Calculations on PdAuAgIn [No. 131] with SevenNet-0 (machine-learned potential) yield a formation energy from the elements of -0.27 eV atom⁻¹.